Crystal; Space group; Case; Theory; Remark; Result; experiment
cubic RaBa3 intermetallic; #221; -; r2SCAN; -; volume 68.8 Å³ per atom; -
ZrTc2Ga; Fm-3m; -; r2SCAN; -; "density 9.34 g/cm³; energy above competing phases 239 meV/atom; states at Fermi level 1.08 per eV per atom"; -
CaZr3As4; Pm-3m; -; r2SCAN; -; calculated band gap 0.00 eV; -
In2S3; Imm2; -; HSE06; -; calculated band gap 1.89 eV; In2S3 (β, I41/amd): band gap 2.0 eV (direct)
rhombohedral PdAu intermetallic; #166; -; r2SCAN; -; phonon-limited resistivity at 300 K along the best direction 3.40 μΩ cm; -
trigonal Pd3P2S8 (palladium thiophosphate); #164; -; r2SCAN; -; "electronic permittivity 6.01; lowest optical vibration 75 cm⁻¹; highest vibration at Γ, with the longitudinal shift 750 cm⁻¹; largest principal refractive index 2.46; mean Born charge of Pd 0.15 e"; -
monoclinic BeF4O4P2; #15; -; the Bethe-Salpeter equation (on r2SCAN's bands); -; "total oscillator strength of the first bright exciton 0.16 per nm³; height of the lowest singlet exciton above the lowest triplet 368.9 meV; best-polarised oscillator strength of the first bright exciton 0.5 per nm³; binding energy of the lowest singlet exciton by the Bethe-Salpeter equation 1.969 eV; height of the first bright exciton above the lowest singlet 10 meV; separation of the lowest singlet from the first that isn't dark 10 meV"; -
trigonal potassium zinc tin arsenide K2ZnSnAs2; #156; -; r2SCAN; with a line 91% as strong at 251 cm⁻¹; frequency of the strongest Raman line 181 cm⁻¹; -
tetragonal SrAg2Bi2 intermetallic; #129; -; r2SCAN; -; "spin polarisation of the current, negative for the minority spin 0.0 %; lowest plasma frequency of any direction 1.53 eV; highest plasma frequency of any direction 4.93 eV; resistivity times mean free path 26.1 10⁻¹⁶ Ω m²; resistivity times mean free path, along the best axis 18.5 10⁻¹⁶ Ω m²; resistivity times mean free path, along the worst axis 148.7 10⁻¹⁶ Ω m²"; -
LiHF2; I-4m2; -; r2SCAN; -; "density 1.84 g/cm³; cohesive energy 3.83 eV/atom"; LiHF2 (R-3m): density 2.22 g/cm³
monoclinic palladium titanium telluride Pd3Ti2Te4; #8; -; PBEsol; -; energy of formation -0.56 eV per atom; -
tetragonal strontium calcium gold oxide Sr4CaAu2O8; #139; -; HSE06; -; calculated band gap 2.93 eV; -
orthorhombic barium yttrium gold telluride BaYAuTe3; #63; gap: HSE06, wavelength: 589, thickness: 500; r2SCAN with independent particles and HSE06's gap, at long wavelengths; -; "long-wave refractive index by independent particles 2.93; long-wave birefringence by independent particles 0.099"; -
IrSn4; Ccce; -; r2SCAN; -; "mean absorption of a small sphere in water from 700 to 1350 nm 4.2 μm² per μm³; mean absorption of a small sphere in water from 400 to 700 nm 10.0 μm² per μm³"; -
cubic scandium cobalt silicide Sc2CoSi; #225; -; r2SCAN; -; "largest atomic moment 1.71 μB; magnetisation 0.00 T; size of the spin polarisation at Fermi level 0.0 %; lead of parallel spins over the best other order -6 meV per magnetic atom"; -
monoclinic lanthanum copper sulfide LaCuS2; #14; -; DD-r2SCANH with spin-orbit coupling; -; calculated band gap 2.28 eV; -
AlICl4; C2; -; rev-vdW-DF2; -; "density 2.62 g/cm³; energy above competing phases 73 meV/atom"; -
211 MAX phase AlCZr2; -; compare: mixture; RPBE against the same mixture; -; energy in RPBE above the mixture of its competing phases 13 meV per atom; -
tetragonal CaAl4 intermetallic; #139; -; r2SCAN; -; volume 21.0 Å³ per atom; -
orthorhombic B3Ca3LaO9; #38; -; r2SCAN; -; net moment 0.00 μB per atom; -
tetragonal CaTiPd2 intermetallic; #123; -; r2SCAN; -; volume 18.6 Å³ per atom; -
TiGeO4; Cmmm; -; r2SCAN; -; net moment 0.00 μB per atom; -
triclinic sodium tin oxide Na2Sn2O3; #1; -; r2SCAN; -; "electronic permittivity 4.83; lowest optical vibration 102 cm⁻¹; highest vibration at Γ, with the longitudinal shift 686 cm⁻¹; frequency of Na in step with its own copies 184 cm⁻¹"; -
Li3AuSe2; Ibam; -; HSE06; -; "calculated least direct gap 3.03 eV; density 5.32 g/cm³; energy above competing phases -5 meV/atom"; -